First-principles data

* As2CoAlO6 (Pmm2, No. 25): rev-vdW-DF2 mean electron effective mass 0.33 m_e
* ordered Ge0.125Si0.875C (P3m1, No. 156), under uniaxial strain of -0.75% in the [0001] direction: GFN1-xTB (tight binding) mean electron effective mass 0.55 m_e
* scandium yttrium aluminum nitride (ScYAlN3) (P3m1, No. 156): GGA-PBEsol mean electron effective mass 0.32 m_e
* TiMg2GeO6 (R3, No. 146), under uniaxial strain of +0.8% in the [0001] direction: SCAN mean electron effective mass 1.51 m_e
* GeSi4C5 (R3m), -1.5% biaxial strain in the (0001) plane: GFN1-xTB (tight binding) mean electron effective mass 0.48 m_e
* lithium bismuth titanium oxide (LiBiTi2O6) (R3, No. 146), (0001) in-plane biaxial strain of -1%: r²SCAN mean electron effective mass 1.65 m_e
* lead strontium titanium oxide (Pb2SrTi3O9) (Amm2, No. 38): PBEsol+U mean electron effective mass 0.81 m_e
* Re2O4Cl5 (P1), +1.5% biaxial strain in the (001) plane, other dimensions held: rev-vdW-DF2 (remark: doubtful) mean electron effective mass 4.44 m_e
* magnesium tin oxide (MgSnO2) (P4mm, No. 99), pressure: 2 GPa: LDA mean electron effective mass 0.47 m_e
* ZrGeO4 (zirconium germanate) (Pmn21, No. 31), (100) in-plane biaxial strain of -1.5%: r²SCAN mean electron effective mass 0.44 m_e
* SnSi2O6 (C222, No. 21), +3% biaxial (100) strain at constant perpendicular cell length: PW91 mean electron effective mass 0.65 m_e
* hafnium tin oxide (HfSn3O8) (P2/m, No. 10): PBEsol+U mean electron effective mass 0.21 m_e
* BaPbSn2O6 (P4/mmm): revPBE+D3 mean electron effective mass 0.21 m_e
* Ga5AlP6 (Pm), +3% biaxial strain in the (001) plane: GGA-PBEsol mean electron effective mass 0.18 m_e
* zinc zirconium titanium oxide (Zn2ZrTiO6) (C2/m, No. 12): GGA-PBEsol mean electron effective mass 1.14 m_e
* copper gallium aluminum oxide (Cu2GaAlO4) (Pnnm, No. 58), (001) in-plane biaxial strain of -4.5%: TASK mean electron effective mass 0.69 m_e
* ordered Si0.5Ge0.5 (P21/m, No. 11), (001) in-plane biaxial strain of -1%: GGA-PBE mean electron effective mass 0.27 m_e
* GaAlO3 (Cm), +4.5% uniaxial strain along [100], other dimensions held: GLLB-SC mean electron effective mass 0.36 m_e
* strontium aluminum hafnium oxide (SrAl2HfO6) (R32, No. 155), pressure: 16 GPa: r²SCAN mean electron effective mass 0.92 m_e
* Ge5HfN8 (I-4, No. 82): rev-vdW-DF2 mean electron effective mass 0.20 m_e
* barium strontium tin oxide (Ba2SrSn3O9) (Cmmm, No. 65): GGA-PBE mean electron effective mass 0.16 m_e
* ZrGeSiO6 (P2): GGA-PBE mean electron effective mass 0.84 m_e
* strontium aluminum bismuth oxide (Sr2AlBiO6) (Fm-3m, No. 225): rev-vdW-DF2 mean electron effective mass 0.18 m_e
* cesium lithium tin nitride (CsLiSnN2) (P-4m2, No. 115): GGA-PBE mean electron effective mass 0.22 m_e
* ordered Al0.5Sc0.5N (P3m1, No. 156): GGA-PBEsol mean electron effective mass 0.37 m_e
* ScBAlN3 (P3m1): r²SCAN (remark: doubtful) mean electron effective mass 2.22 m_e
* moissanite-6H (silicon carbide): r²SCAN mean electron effective mass 0.49 m_e; vs lab value: electron mass 0.61 m_e (6H)
* HfZr4O10 (I4/m), +1.5% biaxial strain in the (001) plane: GGA-PBEsol (remark: doubtful: the result may have an error that comes from the set-up or the analysis) mean electron effective mass 0.77 m_e
* Pb2ZrTiO6 (PZT 50/50) (Pmm2, No. 25): GGA-PBEsol (remark: doubtful) mean electron effective mass 1.00 m_e
* calcite-type GaBO3 (R-3c), +3% biaxial strain in the (0001) plane: GGA-PBE mean electron effective mass 0.48 m_e
* CdMg3S4 (P3m1): GGA-PBEsol mean electron effective mass 0.25 m_e
* K3Sb (potassium antimonide) (Fm-3m, No. 225), pressure: 2 GPa: GGA-PBE mean electron effective mass 0.18 m_e